Simulation summary

compound	symmetry	case	functional	remark	result
CdSe	F-43m, #216	under (111)[11-2] shear, all other stress components relaxed	GGA-PBEsol	-	shear stress (true) at 1.4% applied shear strain 0.15 GPa; shear stress (true) at 3.5% applied shear strain 0.36 GPa; shear stress (true) at 7% applied shear strain 0.68 GPa; shear stress (true) at 10.5% applied shear strain 0.94 GPa; shear stress (true) at 14% applied shear strain 1.16 GPa; shear stress (true) at 17.5% applied shear strain 1.34 GPa
InP	F-43m, #216	ordered substitutional alloy with Cd occupying 1/8 of the In sites, charge-neutral In7CdP8 cell with F-43m symmetry, sheared on the (111) plane in the [11-2] direction, remaining stresses relaxed to zero	RPBE	-	shear stress (true) at 42% applied shear strain 4.10 GPa; shear stress (true) at 45.5% applied shear strain 4.02 GPa
ZnTe	F-43m, #216	under (111)[-1-12] shear, all other stress components relaxed	GGA-PBEsol	-	shear stress (true) at 21% applied shear strain 4.74 GPa; shear stress (true) at 24.5% applied shear strain 5.46 GPa; shear stress (true) at 28% applied shear strain 6.01 GPa; shear stress (true) at 31.5% applied shear strain 6.33 GPa; shear stress (true) at 35% applied shear strain 6.39 GPa; shear stress (true) at 36.8% applied shear strain 6.28 GPa
NaCl	Fm-3m	in shear on (110) along [1-10], other stresses relaxed	GGA-PBEsol	past the first instability in r2SCAN	shear stress (true) at 28% applied shear strain 2.54 GPa
AlAs	F-43m, #216	under (110)[1-10] shear, all other stress components relaxed	GGA-PBEsol	-	shear stress (true) at 21% applied shear strain 4.51 GPa; shear stress (true) at 24.5% applied shear strain 4.96 GPa; shear stress (true) at 28% applied shear strain 5.32 GPa; shear stress (true) at 31.5% applied shear strain 5.46 GPa; shear stress (true) at 35% applied shear strain 5.50 GPa; shear stress (true) at 38.5% applied shear strain 5.49 GPa
CoSi	P2_13, #198	B20 structure, shear plane (001), shear direction [110], other stress components held at zero	r²SCAN	-	shear stress (true) at 21% applied shear strain 22.6 GPa; shear stress (true) at 24.5% applied shear strain 23.4 GPa
InN	P6_3mc, #186	wurtzite phase, under pure shear stress on the (0001) plane in the [2-1-10] direction	GGA-PBEsol	-	shear stress (true) at 1.4% applied shear strain 0.67 GPa; shear stress (true) at 3.5% applied shear strain 1.67 GPa; shear stress (true) at 7% applied shear strain 3.29 GPa; shear stress (true) at 10.5% applied shear strain 4.80 GPa; shear stress (true) at 14% applied shear strain 6.11 GPa; shear stress (true) at 17.5% applied shear strain 7.20 GPa
ZrC	Fm-3m	in shear on (110) along [1-10], other stresses relaxed	RPBE	past the first instability in r2SCAN	shear stress (true) at 14% applied shear strain 20.1 GPa; shear stress (true) at 17.5% applied shear strain 23.1 GPa; shear stress (true) at 21% applied shear strain 25.2 GPa; shear stress (true) at 24.5% applied shear strain 26.2 GPa; shear stress (true) at 28% applied shear strain 26.6 GPa; shear stress (true) at 31.5% applied shear strain 25.9 GPa
InAs	F-43m, #216	(111)[11-2] shear at a constant hydrostatic pressure of 8 GPa, other stress components relaxed, stress and strain relative to the hydrostatic state	r²SCAN	-	shear stress (true) at 1.4% applied shear strain 0.29 GPa; shear stress (true) at 3.5% applied shear strain 0.66 GPa; shear stress (true) at 7% applied shear strain 1.20 GPa; shear stress (true) at 10.5% applied shear strain 1.63 GPa; shear stress (true) at 14% applied shear strain 1.94 GPa; shear stress (true) at 17.5% applied shear strain 2.16 GPa
Ru	Fm-3m, #225	(111)[11-2] shear at a constant hydrostatic pressure of 4 GPa, other stress components relaxed, stress and strain relative to the hydrostatic state	RPBE	-	shear stress (true) at 1.4% applied shear strain 2.00 GPa; shear stress (true) at 3.5% applied shear strain 4.89 GPa; shear stress (true) at 7% applied shear strain 9.84 GPa
BN	P63/mmc	layered hexagonal structure, in shear on (0001) along [2-1-10], other stresses relaxed	r²SCAN+rVV10	-	shear stress (true) at 1.4% applied shear strain 0.09 GPa; shear stress (true) at 3.5% applied shear strain 0.21 GPa; shear stress (true) at 7% applied shear strain 0.35 GPa; shear stress (true) at 8.8% applied shear strain 0.40 GPa; shear stress (true) at 10.5% applied shear strain 0.41 GPa; shear stress (true) at 12.2% applied shear strain 0.40 GPa
C	P6_3/mmc, #194	graphitic lattice, [-12-10] shear loading on (10-10), otherwise stress-free	optB88-vdW	past the first instability in r2SCAN+rVV10	shear stress (true) at 21% applied shear strain 83.2 GPa; shear stress (true) at 22.8% applied shear strain 88.6 GPa; shear stress (true) at 24.5% applied shear strain 93.7 GPa; shear stress (true) at 28% applied shear strain 102.4 GPa; shear stress (true) at 31.5% applied shear strain 105.8 GPa; shear stress (true) at 35% applied shear strain 104.7 GPa